Crystal, Symmetry, System, Functional, Remark, Result
Al3InO6, #146, "Ge at the Al position (GeAl) (site 2 of 3), 1 out of 12", GGA-PBEsol, -, calculated max. energy gap near EF 2.958 eV; calculated E_LUMO − E_HOMO 0.000 eV
Ru2TiGeO8, #71, -, GGA-PBEsol, -, density of states N(E) averaged over approximately EF ± 0.4 eV 0.562 states/eV per atom; largest on-site spin moment 0.001 μ_B
Li2Si, #166, -, MS2, -, density of states N(E) averaged over approximately EF ± 0.4 eV 0.190 states/eV per atom
Mo2S2SeTe, P3m1, "neutral Se vacancy (site 2 of 2), 36-atom cell, from the pure elements", MACE-MPA-0 (machine-learned potential), doubtful: it includes the strain energy of another functional's geometry, ΔEf 2.30 eV